First-principles data

Within optPBE-vdW, RhSnPb in Pba2 (2 + 2 superlattice) is found to have a density of states within about 0.4 eV of the Fermi level of 0.452 states/eV per atom.
Yb2PdPtSb2 in P-4m2 (1 + 1 superlattice) was studied in WC, where its density of states within about 0.4 eV of the Fermi level equals 5.340 states/eV per atom.
Co₄Rh in I4/m was studied in PBEsol, where its density of states within about 0.4 eV of the Fermi level equals 1.333 states/eV per atom, its spin polarisation near the Fermi level equals -37.31 % and its largest spin moment on one atom equals 1.706 μB.
Within WC, Sc₃TiNiPt in Pmma (2/2 SL) is found to have a density of states within about 0.4 eV of the Fermi level of 0.958 states/eV per atom.
Within WC, ordered Ba₀.₅Sr₀.₅Ag₂Al in C2/m (2/2 SL) is found to have a density of states within about 0.4 eV of the Fermi level of 0.557 states/eV per atom.
LiCu₃ in I4/mmm was studied in optB88-vdW, where its density of states within about 0.4 eV of the Fermi level equals 0.282 states/eV per atom.
Within PBEsol, Nb₃V₃Ru₂ in C2/m (2/2 SL) is found to have a density of states within about 0.4 eV of the Fermi level of 0.722 states/eV per atom.
Au₃InBi₂ in I4/mmm was studied in HSE06, where its density of states within about 0.4 eV of the Fermi level equals 0.432 states/eV per atom.
Within PBEsol, ordered CrCoAl₀.₅Ga₀.₅ in Amm2 (1/1 SL) is found to have a density of states within about 0.4 eV of the Fermi level of 0.914 states/eV per atom, a spin polarisation near the Fermi level of 2.56 % and a largest spin moment on one atom of 0.060 μB.
Within HSE06, ScCoBC in Pmm2 (3 + 3 superlattice) is found to have a density of states within about 0.4 eV of the Fermi level of 0.305 states/eV per atom.
RuPtCuAl₃ in Cmmm (1/1 SL) was studied in r²SCAN, where its density of states within about 0.4 eV of the Fermi level equals 0.348 states/eV per atom.
ordered Ta₀.₅Nb₁.₅CoNi in I4mm (1/1 SL) was studied in N12, where its density of states within about 0.4 eV of the Fermi level equals 0.870 states/eV per atom.
LaFeGe in P4/nmm was studied in LDA, where its density of states within about 0.4 eV of the Fermi level equals 0.948 states/eV per atom.
Fe2PtPdSi2 in P4mm was studied in WC, where its density of states within about 0.4 eV of the Fermi level equals 0.670 states/eV per atom, its spin polarisation near the Fermi level equals -64.34 %, its largest spin moment on one atom equals 1.746 μB, its magnetocrystalline anisotropy (positive for an easy axis) equals 0.248 meV/atom, its magnetocrystalline anisotropy per volume (positive for an easy axis) equals 3.077 MJ/m³ and its orbital moment of the most magnetic element equals 0.056 μB.
Within WC, SnAu in P6/mmm (1/1 SL) is found to have a density of states within about 0.4 eV of the Fermi level of 0.515 states/eV per atom.
Within PBEsol, ordered Mo₀.₅W₀.₅B₂ in R-3m (2/2 SL) is found to have a density of states within about 0.4 eV of the Fermi level of 0.284 states/eV per atom.